Formula; Space group; Method; Remark; Highest zone-center phonon [cm-1]
tetragonal Ca₂Zn₂OSe₂F₂; #139; SevenNet-l3i5 (machine-learned potential); without LO-TO splitting; 433
orthorhombic KIO₃; #31; r2SCAN; without LO-TO splitting; 800